formula & symmetry & system & theory & result \\
\hline
CdHgTe2 & P4/mmm & m/n superlattice, m = 1, n = 1 & HSE12s & electronic DOS in a window of about ±0.4 eV centered on the Fermi energy 0.355 states/eV per atom \\
V4C2SnGe & P-6m2 & m/n superlattice, m = 1, n = 1 & optB88-vdW & electronic DOS in a window of about ±0.4 eV centered on the Fermi energy 0.743 states/eV per atom \\
Sr2Ag2Pd2ZnGe3 & P2 & m/n superlattice, m = 2, n = 2 & PBEsol & electronic DOS in a window of about ±0.4 eV centered on the Fermi energy 0.456 states/eV per atom \\
In2Au4BiSb & Amm2 & m/n superlattice, m = 1, n = 1 & PBEsol & ΔE_f -0.1 eV per atom \\